DFT results

formula	symmetry	functional	formation enthalpy [eV per atom]
IrZrP	F-43m, No. 216	r2SCAN+D3(BJ)+SOC	-1.07
Hf3As4	I-43d, No. 220	HSE06 hybrid DFT	-0.94